Computed values

DFT (PBEsol) predicts that La3RuSn (Pm-3m) has a lowest zone-center optical phonon frequency (negative if imaginary) of 31.68 1/cm.
DFT (PBEsol) gives barium manganese sulfide (Ba2MnS4) (Fmmm) (remark: not the ground state) an average volume per atom of 23 Å3/atom.